Simulation summary

[mBEEF] SrPdGa2 (space group R-3m): density of states within about 0.2 eV of the Fermi energy = 0.738 states/eV per atom, mean magnitude of the group velocity on the Fermi surface = 4.751 10⁵ m/s
[HISS] SnTeS4 (space group Pmn21), sheet, 2 layers: computed energy band gap = 1.54 eV
[r²SCAN+D3(BJ)] ordered SnS1.5Te0.5 (space group P3m1), aluminum atom occupying a tin lattice site (next to 3 S and 3 Te), 1 in 8: a-axis lattice constant = 3.702 Å, cell parameter along the c axis = 12.51 Å, avg. dopant–NN distance (6 neighbors) = 2.623 Å, volume change per atom = -1.764 %
[DFT (PBEsol)] Ti5Ru(10-10) slab (space group P63/mmc), 4.7 Å film: E_surf = 1.77 J/m2